| formula | symmetry | functional | remark | mixing energy relative to CuIn$_{3}$P$_{2}$S$_{2}$ and CuGa$_{3}$P$_{2}$S$_{2}$ in the P$\bar{4}$m2 structure [meV/atom] |
|---|---|---|---|---|
| Cu$_{2}$Ga$_{3}$In$_{3}$P$_{4}$S$_{4}$ | I222, no. 23 | AM05 | doubtful: it includes the strain energy of another functional's geometry | 6.909 |
| Cu$_{2}$Ga$_{5}$InP$_{4}$S$_{4}$ | I$\bar{4}$2m, no. 121 | AM05 | doubtful: it includes the strain energy of another functional's geometry | 13.73 |